First-principles data

| compound | system | method | remark | passivation reaction energy (negative if exothermic) exchanging atoms with fcc Al and Si (Fermi level at mid-gap of Si) [eV] |
|---|---|---|---|---|
| Si dangling bond (backed by two Si and one O) with Al in place of the Si near the interface of HfO2/SiO2 on Si(001) | distance from interface 4 0.5 Å, within Si, underside (001) face adjoining SiO2 | HISS | one site in one model; a hybrid's energy for a metal is a doubtful reference; not checked against measurements | -0.76 |